With PBE+D3, we obtain for La2SeO6 [C2/c] (remark: doubtful) a hole mass (harmonic mean over directions) of 3.056 m_e.

Calculations on FeCoPd4 [Cm] with EAM (force field) yield a volume of 13.8 Å³ per atom.